Compound & Space group & System & Theory & Result \\
\hline
Mg2Cr2Fe4B7C & Fmmm, no. 69 & dopants on nearby sites & SevenNet-l3i5 (machine-learned potential) & interaction energy of the pair (negative for attraction) 0.344 eV \\
MgHg2Se3 & Cm, no. 8 & - & r²SCAN & volume 28.4 Å³ per atom \\
Pt3Ag & R-3m & - & r²SCAN & formation energy -0.02 eV per atom \\
padmaite (PdBiSe) & - & neutral interstitial hydrogen atom, 24-atom supercell & GGA-PBEsol & density of states within about 0.4 eV of the Fermi level 0.392 states/eV per atom \\
magnesium difluoride (MgF2) & - & film, in (110) orientation,, ≈10 Å thick, F → H substitution at the outermost F sites & HSE & ionization potential 6.64 eV \\
YZn3 & Pnma, no. 62 & (001) surface, d_slab = 5.0 Å & HSE & computed band gap 0.00 eV \\
Sr3In4Al2 & C2/m & (010) surface, 9.7 Å film & HSE & computed band gap 0.00 eV \\
Bi5AsSb2Se4Te8 & Pm & - & r2SCAN+D3(BJ) & volume 31.5 Å³ per atom \\
MgYNiCu & F-43m, no. 216 & indium replacing magnesium, substituted fraction x = 1/8 & r²SCAN & density of states within about 0.4 eV of the Fermi level 0.645 states/eV per atom \\
MgCdHgTe3 & Cm, no. 8 & (010) surface, d_slab = 9.2 Å & DFT-LDA & electron affinity 4.18 eV \\
Ga2PAs & Pmc21, no. 26 & - & HSE & density 4.715 g/cm³; mean distance to the nearest neighbour 2.388 Å; lattice constant a 3.929 Å; lattice constant b 6.803 Å; lattice constant c 6.466 Å; mean distance from As to its 4 nearest neighbours 2.448 Å \\
CdGeBr4 & C2/m, no. 12 & nanosheet, layer count 2 & HSE & electron affinity 3.49 eV \\